{"formula": "bare cubic TaN(100)", "case": "removal of one surface atom as Ta(g), 0.77 nm² supercell", "xc": "rev-vdW-DF2//r²SCAN+rVV10", "remark": "not checked against measurements; an upper bound", "minimum removal energy over the sites sampled, any ligands coming from the surface [eV]": 9.18}
{"formula": "*CCHO + *O → *CCO + *OH on Ru(10-15)", "xc": "harmonic transition-state theory on rev-vdW-DF2", "remark": "this method missed its lab check on barriers", "log10 of the forward rate coefficient in s⁻¹ per surface site at 200 °C, for unit coverages of the reactants": -8.4, "log10 of the forward rate coefficient in s⁻¹ per surface site at 300 °C, for unit coverages of the reactants": -4.6, "log10 of the forward rate coefficient in s⁻¹ per surface site at 400 °C, for unit coverages of the reactants": -1.9, "log10 of the reverse rate constant in s⁻¹ at 300 °C, per site at unit coverages": -1.3}
{"formula": "tetragonal (P42/nmc) Hf0.5Zr0.5O2 with Sr on 3.12% of the cation sites and compensating vacancies on 1.56% of the O sites", "case": "clamped to the polar phase's (001) plane at +1% biaxial strain, in its own lowest orientation, one quasi-random Zr16Hf15SrO63 cell", "xc": "LDA", "remark": "not checked against measurements; the tetragonal cell is distorted, and is tetragonal only on average", "ε∞ (mean)": 5.21}
{"formula": "interfacial Sn in the Cu(111)/N-TiN(111) coincidence interface (N-terminated TiN)", "case": "areal solute density 1/0.66 nm⁻², commensurate 4:3 surface cells, θ = 30°, ε(TiN) = -2.4%, -2.4%", "xc": "PBEsol", "remark": "the same calculation in r2SCAN missed its lab check; an idealized interface, with no sites tried inside the TiN", "solute-induced change in the work of separation per solute atom in the Rice-Wang model, solute on the TiN side after fracture (negative = embrittling) [eV]": -2.64}